First-principles data

[r2SCAN] Mo3Si [Pm-3n], Bi migration by the vacancy mechanism, on Mo's site, paired with a vacancy of Mo: Bader charge of Bi (in the lowest state) = 0.10 e, magnetic moment of Bi (in the lowest state) = 0 μB, relaxation volume (in the lowest state) = 3.1 Å³, shortest Bi-Si distance (in the lowest state) = 2.77 Å, shortest Bi-Mo distance (in the lowest state) = 2.84 Å
[r2SCAN] IrO2 [P4_2/mnm], Bi substitutional on Ir: Bader charge of Bi = 2.46 e, magnetic moment of Bi = 0 μB, relaxation volume = 10.4 Å³, shortest Bi-O distance = 2.08 Å
[r2SCAN] HfN [Fm-3m], Bi migration by the vacancy mechanism, on N's site, paired with a vacancy of N: Bader charge of Bi (at the transition state) = -1.38 e, magnetic moment of Bi (at the transition state) = 0 μB, relaxation volume (at the transition state) = 34.1 Å³, shortest Bi-Hf distance (at the transition state) = 2.54 Å, shortest Bi-N distance (at the transition state) = 2.95 Å
[r2SCAN] Os [P6_3/mmc], vacancy-mediated Bi diffusion, substitutional on the Os site, paired with V_Os: Bader charge of Bi (in the lowest state) = 0.61 e, magnetic moment of Bi (in the lowest state) = 0 μB, relaxation volume (in the lowest state) = 3.8 Å³, shortest Bi-Os distance (in the lowest state) = 2.68 Å
[r2SCAN] MoP [P-6m2], vacancy-mediated Bi diffusion, substitutional on the Mo site, paired with V_Mo (remark: a structure wasn't relaxed in its final electronic state): Bader charge of Bi (at the transition state) = 0.84 e, magnetic moment of Bi (at the transition state) = 0.01 μB, relaxation volume (at the transition state) = 21.7 Å³, shortest Bi-P distance (at the transition state) = 2.63 Å, shortest Bi-Mo distance (at the transition state) = 3.20 Å
[r2SCAN] Bi on Ti's site in amorphous Ti47N33O20, mean over sites (remark: a learned potential made the glass): Bader charge of Bi = 0.40 e, Bader volume of Bi = 20.6 Å³, magnetic moment of Bi = 0 μB, distance from Bi to its nearest atom = 2.31 Å
[r2SCAN] diamond-cubic Ge [Fd-3m], Bi on Ge's site next to Ga on Ge's site, at the measured lattice, charge 0, atom: Bi with 1 Ga at 2.68 Å and 3 Ge at 2.68 Å, part of the defect: Bader charge of Bi (ground state) = -0.01 e
[r2SCAN] N6Ta5 [P6_3/mcm], Bi hopping between interstitial positions: Bader charge of Bi (at the transition state) = 1.51 e, magnetic moment of Bi (at the transition state) = 0 μB, relaxation volume (at the transition state) = 25.1 Å³, shortest Bi-N distance (at the transition state) = 2.10 Å